First-principles data

ordered BaS0.2Se0.8 (No. 71), +2.4% uniaxial strain along [010], other dimensions held
functional: GGA-PBEsol
E_strained − E_unstrained: 5.278 meV atom⁻¹
σ (uniaxial, tension positive): 1.940 GPa

InAl2BN4 (No. 111), +3.6% uniaxial strain along [001]
functional: GGA-PBEsol
E_strained − E_unstrained: 8.797 meV atom⁻¹
σ (uniaxial, tension positive): 8.081 GPa

CN (No. 58), -4.5% biaxial strain in the (010) plane, other dimensions held
functional: mBEEF
E_strained − E_unstrained: 99.03 meV atom⁻¹
half-trace of the in-plane stress tensor (compression negative): -61.05 GPa

NbCo2Cu (No. 225), +1.5% biaxial strain in the (001) plane, other dimensions held
functional: PET-OMAD-S (machine-learned potential)
E_strained − E_unstrained: 6.966 meV atom⁻¹
half-trace of the in-plane stress tensor (compression negative): 5.965 GPa